First-principles data

We ran DFT (PBE) on the (11$\bar{2}$0) L11 NiCu surface (R$\bar{3}$m) (6.3-Å-thick slab) and found that its surface energy is 1.9 J/m2.